At the PBEsol level, tetragonal Ti₂CN [P4/mmm] (under an applied pressure of 6 GPa) shows an atomic volume of 9.4 Å^3/atom.

According to LDA, tetragonal Sr₂HfSnO₆ [I4/m] has an atomic volume of 13.0 Å^3/atom.

At the PET-OMat-S (machine-learned potential) level, orthorhombic Hf₂ZrVN₄ [Cmmm] shows an atomic volume of 11.2 Å^3/atom.

According to GFN1-xTB (tight binding), CuPt-type InAlP₂ (uniaxial [112̄0] strain of +2.25%) has an atomic volume of 24.0 Å^3/atom.